| Formula | Symmetry | Case | Theory | Remark | Result |
|---|---|---|---|---|---|
| InAl3N2As2 | Cm, no. 8 | - | DFT (r2SCAN) | - | lattice constant a 12.76 Å; lattice constant b 3.739 Å; lattice constant c 6.280 Å; density 4.568 g/cm³; mean distance to the nearest neighbour 2.066 Å; β of the conventional cell 115.0 ° |
| HfPdNi2Si4 | Pm, no. 6 | uniaxial strain ∥ [001]: +2.4%, transverse dimensions constant | DFT (r2SCAN) | doubtful: it relaxed to a cell whose proportions differ from the given one's by over 8% | density of states within about 0.2 eV of the Fermi level 0.372 states/eV per atom; energy relative to the unstrained cell 4.199 meV/atom; uniaxial stress, positive in tension 4.271 GPa |
| Zn5Ir6Al | Immm, no. 71 | -1% strain applied along the [100] axis | r2SCAN+D3(BJ)-ATM | - | density of states within about 0.4 eV of the Fermi level 0.651 states/eV per atom; energy relative to the unstrained cell 1.230 meV/atom; uniaxial stress, positive in tension -2.902 GPa |
| Ta2SiGe3 | C2, no. 5 | - | DFT (r2SCAN) | - | volume 16 Å³/atom |